Computed values

Crystal; Symmetry; Theory; Result
Mg2SrGe; P4/nmm; DFT-r2SCAN; "bare Drude plasma energy 3.01 eV; smallest principal value of unscreened ħω_p 0.85 eV; energy of the lowest plasmon mode 11.89 eV; solar energy absorption of an opaque layer 49 %; fraction of daylight transmitted by a 10-nm-thick film 17 %; spectral width of the hyperbolic regime 0.17 eV"
EuFe4P12; Im-3; DFT-r2SCAN; "bare Drude plasma energy 1.37 eV; energy of the lowest plasmon mode 20.28 eV; solar energy absorption of an opaque layer 58 %; fraction of daylight transmitted by a 10-nm-thick film 30 %; average interband ε₂ between 800 and 2500 nm 8.9"
GaNb4Ge; P4/mcc; DFT-r2SCAN; "bare Drude plasma energy 3.71 eV; smallest principal value of unscreened ħω_p 3.03 eV; energy of the lowest plasmon mode 19.28 eV; solar energy absorption of an opaque layer 42 %; fraction of daylight transmitted by a 10-nm-thick film 19 %; spectral width of the hyperbolic regime 0.00 eV"
Ta5W4Rh; P4/mmm; DFT-r2SCAN; "bare Drude plasma energy 5.08 eV; smallest principal value of unscreened ħω_p 4.23 eV; energy of the lowest plasmon mode 23.54 eV; −ε′/ε″ (633 nm) 0.26; solar energy absorption of an opaque layer 36 %; fraction of daylight transmitted by a 10-nm-thick film 23 %"
Zn3Cu5; Cmmm; DFT-r2SCAN; "bare Drude plasma energy 9.22 eV; smallest principal value of unscreened ħω_p 9.08 eV; energy of the lowest plasmon mode 11.89 eV; −ε′/ε″ (633 nm) 6.9; solar energy absorption of an opaque layer 16 %; fraction of daylight transmitted by a 10-nm-thick film 57 %"
PtBi2AgO6; R3; DFT-r2SCAN; "bare Drude plasma energy 1.80 eV; smallest principal value of unscreened ħω_p 1.65 eV; energy of the lowest plasmon mode 7.90 eV; interband transition threshold 0.40 eV; solar energy absorption of an opaque layer 75 %; fraction of daylight transmitted by a 10-nm-thick film 64 %"
ordered Sr0.5Ca0.5YS2; P2/m; DFT-r2SCAN; "bare Drude plasma energy 4.51 eV; smallest principal value of unscreened ħω_p 3.79 eV; energy of the lowest plasmon mode 2.19 eV; spectral width of the transmission window above the plasmon 1.77 eV; −ε′/ε″ (633 nm) 1.0; solar energy absorption of an opaque layer 47 %"
Ga2Rh4ScY; P4/mmm; DFT-r2SCAN; "bare Drude plasma energy 2.78 eV; smallest principal value of unscreened ħω_p 2.59 eV; energy of the lowest plasmon mode 14.36 eV; −ε′/ε″ (633 nm) 0.31; solar energy absorption of an opaque layer 45 %; fraction of daylight transmitted by a 10-nm-thick film 37 %"